Compound & Symmetry & System & Theory & Remark & Result \\
\hline
rhombohedral CdN₈Na₄U₃ & R3̄m & Va_{Na}, Wyckoff position 9e at (0.5, 0, 0), chemical potentials fixed by the host's decomposition products & r2SCAN with HSE06 band edges & - & E_form (E_F at midgap) 1.44 eV \\
rhombohedral PY₂ & R3̄m & - & r2SCAN+rVV10 & - & single-layer thickness (outermost atoms, center to center) 3.10 Å; single-layer strain on separation from the parent crystal -0.9 %; layer-to-layer distance in the crystal 6.21 Å; closest interlayer contact distance 3.81 Å \\
rhombohedral lanthanum aluminate & R3̄c & diffusion of interstitial Zn, charge state +2 & r2SCAN & - & 3D migration energy barrier E_m 1.01 eV \\
monoclinic P₄Ti₇ & C2/m & (201̄) surface plane, top layer Ti, then P & r2SCAN & - & work function Φ 3.44 eV \\
RhSF & P3m1 & S on F's site, in the growth that favours it most & r2SCAN+rVV10 with HSE06 band edges & further charges may be stable & E_form (E_F at midgap) 1.05 eV \\
monoclinic As₃Be₂Ge₂P & C2 & (111̄) surface plane, top layer BeAs, then GeAs, from the bulk band edges & r2SCAN & - & ionisation energy 5.18 eV \\
CaSnₓRu₁₋ₓO₃ (x = 0.25) & Pnma & random-alloy phase & r2SCAN & - & average magnitude of the local Ru spin moment (atomic spheres) 1.13 μB; average magnitude of the local O spin moment (atomic spheres) 0.12 μB \\
tetragonal Cs₂F₄Hg & I4/mmm & neutral Va_{Hg}, under mercury-rich conditions & r2SCAN & - & unrelaxed defect formation energy 5.89 eV \\
cubic F₆PdRb₂ & Fm3̄m & Va_{F}, growth conditions giving the lowest defect formation energy & r2SCAN with HSE06 band edges & - & E_form (E_F at midgap) 0.71 eV \\
tetragonal Ba₂MnPd₃Sb₄ & P4̄m2 & (112) surface plane, top layer PdSb, then Ba₂MnPdSb₂ & r2SCAN+rVV10 & - & mean in-plane tensile surface stress 0.3 N/m \\
tetragonal zinc orthotitanate & - & (110) surface plane, top layer half a plane of Zn, then O, from the bulk band edges & r2SCAN & - & ionisation energy 6.47 eV \\
cubic N₁₂OP₆Zn₄ & I4̄3m & - & r2SCAN & - & distance between the nearest phosphorus and nitrogen atoms 1.63 Å; distance between the nearest zinc and nitrogen atoms 2.03 Å; distance between the nearest zinc and oxygen atoms 2.06 Å \\
Si2N2O & Cmc21 & B on Si's site next to B on Si's site & PBE0 & - & (−/2−) double acceptor level above the valence band 2.92 eV \\
trigonal SeTe₂Zr₂ & P3̄m1 & - & r2SCAN+rVV10 & - & E_exfol 21.3 meV Å⁻²; E_exfol/atom 57 meV per atom; exfoliation energy from a more stable stacking 22.0 meV Å⁻²; monolayer DOS at E_F 0.38 per eV per atom; single-layer work function Φ 4.88 eV \\
diamond cubic Si & Fd-3m & Bi on Si's site next to S on Si's site & HSE06 & - & association energy for (Bi_{Si}–S_{Si})• from Bi_{Si}• + S_{Si}× (positive means attraction) 1.35 eV; association energy for (Bi_{Si}–S_{Si})× from Bi_{Si}× + S_{Si}× (positive means attraction) 1.41 eV \\
zirconium thallium carbide MAX phase & - & (101̄0) surface plane, top layer Tl (out of Zr₂Tl), then 2 Zr (out of Zr₂Tl) and 2 C & r2SCAN & - & mean in-plane tensile surface stress 1.7 N/m \\
monoclinic Al₂As₄Ba₂Ca & C2/m & Va_{Al}, growth conditions giving the lowest defect formation energy & r2SCAN+rVV10 with HSE06 band edges & further charges may be stable & E_form (E_F at midgap) 0.97 eV \\
monoclinic ClLaO₄S & P2₁/c & (112̄) surface plane, top layer O, then O, from the bulk band edges & r2SCAN & - & electron affinity (EA) 3.31 eV \\
wurtzite aluminum nitride & P6₃mc & (Ti_{Al}–Ge_{Al}) defect complex & PBE0 & - & (2+/+) double donor level above the valence band 3.27 eV; (+/−) transition level above the valence band 4.80 eV; (−/2−) double acceptor level above the valence band 5.89 eV \\
orthorhombic BN₂Zr₄ & Cmcm & (001) surface plane, top layer half a plane of ZrB, then Zr & r2SCAN & - & work function Φ 3.52 eV \\
PtS2 & R-3m & S vacancy & HSE06 & - & (+/0) donor level above the valence band 0.35 eV; (+/0) donor level below the conduction band 1.41 eV; (0/−) acceptor level above the valence band 1.26 eV; (0/−) acceptor level below the conduction band 0.50 eV; (−/2−) double acceptor level above the valence band 1.70 eV; (−/2−) double acceptor level below the conduction band 0.06 eV \\
triclinic Li₈Nb₂O₉ & P1̄ & Nb_{Li}, crystallographic site 2i, (x, y, z) = (0.29, 0.63, 0.05) & HSE06 & further charges may be stable & (0/−) acceptor level above the valence band 4.58 eV; (0/−) acceptor level below the conduction band 0.36 eV; (−/2−) double acceptor level above the valence band 4.80 eV; (−/2−) double acceptor level below the conduction band 0.14 eV \\
monoclinic ordered Sc₀.₂₅Ga₀.₇₅N & Cm & Zr_{Sc}, growth conditions giving the lowest defect formation energy & r2SCAN with HSE06 band edges & - & E_form at the VBM (q = +1) -2.03 eV; E_form at the VBM (q = 0) 1.33 eV \\
β-stannous selenide & - & neodymium substitutional on tin & HSE06 & By its imaginary polar vibration the perfect crystal would distort at 0 K, and these numbers are for the undistorted form; 4f levels left out & (+/0) donor level above the valence band 0.48 eV; (+/0) donor level below the conduction band 0.00 eV \\